Calculated properties

Formula & Space group & Functional & Remark & Formation energy [eV/atom] \\
\hline
GeSi2O6 & C222 & r2SCAN meta-GGA & doubtful: it includes the strain energy of another functional's geometry & -2.59 \\